First-principles data

Crystal; Space group; System; Theory; Remark; Result
free-standing slab model of the (010) surface of polar orthorhombic Pmn2_1 HfO2 containing 2 cation layers; -; bare slab, Miller indices for a 3.4 × 5.1 × 3.8 Å cell; r2SCAN+rVV10; not checked against measurements; "surface stress along the 5.09 Å cell edge (tensile positive) 1.37 N/m; surface stress σ_s perpendicular to the 5.09 Å cell vector (negative if compressive) 2.01 N/m; absolute shear surface stress along the 5.09 Å lattice vector 3.04 N/m"
alpha-quartz SiO2; P3221; interstitial C, charge +1, spin 1/2, about C1 symmetry, nucleus: Si with 3 O at 1.58 to 1.59 Å and 1 C at 2.00 Å, 2.64 Å from the atom with the most spin; DFT-HSE06; "a lower, rearranged state exists; the isotropic part lacks core polarization"; "²⁹Si HFC A_xx (principal value of smallest magnitude) -143 MHz; middle principal silicon-29 HFC value by magnitude -143 MHz; ²⁹Si A-tensor eigenvalue of greatest magnitude -189 MHz"